Simulation summary

1. ordered Sr₀.₅Ca₀.₅Pd₂As₂ (space group #12): PBEsol mean distance from the Pd site to its 4 nearest neighbours 2.519 Å
2. PdCl2 (space group C2/m): rev-vdW-DF2 mean distance from the Pd site to its 4 nearest neighbours 2.322 Å